Simulation summary

Formula & Symmetry & System & Method & Remark & Result \\
\hline
Ga2 La3 Rh4(010) surface & #12 & 6.3 Å film & hybrid DFT (HSE06) & - & work function 3.04 eV \\
Mg3CdZn2S6 & R3m & neutral Zn vacancy (site 2 of 2), 48-atom cell & SCAN+rVV10 & - & calculated largest energy gap near the Fermi level 1.922 eV; calculated highest occupied to lowest unoccupied eigenvalue gap 0.000 eV \\
ordered K$_{1.5}$Na$_{1.5}$Bi & #156 & - & DFT-PBEsol & - & average volume per atom 36.9 Å^3/atom \\
Al1 In2 Sr2 & #12 & Sr$_\text{i}$ (q = 0), 30-atom cell & DFT (r2SCAN) & - & maximum host-atom displacement 0.595 angstrom \\
SrAl & Cmcm & neutral Al vacancy (10-fold site), 32-atom cell & DFT (r2SCAN) & - & maximum host-atom displacement 0.114 angstrom \\
Y2SbO2 & Fmmm & - & MACE-MPA-0 (machine-learned potential) & - & average volume per atom 19.9 Å^3/atom \\
ZrInTe & I4/mmm & (100) surface, 6.0 Å film & DFT (r2SCAN) & - & mean NN distance 2.951 angstrom; film thickness (nucleus to nucleus) 4.865 angstrom; smallest interatomic separation 2.874 angstrom \\
Cd3 Li1 O4 Rb1(010) surface & #8 & 7.3 Å film & DFT (r2SCAN) & - & E$_{vac}$ − E$_{CBM}$ 3.37 eV \\
As4 Cd1 Pb2 Zn1 & #82 & - & DFT-PBEsol & - & density of states N(E) averaged over approximately E$_{F}$ ± 0.4 eV 0.133 states/eV per atom \\
Cu1 Ge1 Sc1 & #157 & Sn$_\text{Ge}$ (next to 3 Cu and 6 Sc), 1 in 9 & DFT (r2SCAN) & - & density of states N(E) averaged over approximately E$_{F}$ ± 0.4 eV 0.201 states/eV per atom \\
In5Ga3Te4Se4 & Cm & - & HSE06+D3(BJ) & doubtful: it includes the strain energy of another functional's geometry & E$_{form}$ -0.44 eV/atom \\
Ca1 Ge1 Ir2 Si1 & #129 & - & DFT (r2SCAN) & - & lattice constant a 4.171 angstrom; unit cell dimension c 9.918 angstrom; volumetric mass density 10.11 g cm⁻³; mean NN distance 2.562 angstrom; smallest interatomic separation 2.371 angstrom \\
Zr6Zn5In & Immm & - & SevenNet-l3i5 (machine-learned potential) & without LO-TO splitting & highest optical phonon frequency at Γ 189 cm⁻¹ \\
Cl1 H2 Y1(11$\bar{2}$0) surface & #191 & 15.2 Å film & hybrid DFT (HSE06) & - & calculated min. direct gap 1.932 eV \\
K2 Sb1 Te4 Y1 & #10 & V$_\text{Y}$ (q = 0), 32-atom cell & DFT (r2SCAN) & doubtful: the moment doesn't fit the electron count, so bands are partly filled on this k-mesh & calculated largest energy gap near the Fermi level 1.341 eV; calculated highest occupied to lowest unoccupied eigenvalue gap 0.000 eV \\
Cd3 Ge1 In2 O8 & #1 & - & DFT-PBEsol & - & lattice constant a 3.375 angstrom; lattice parameter b 6.222 angstrom; unit cell dimension c 9.204 angstrom \\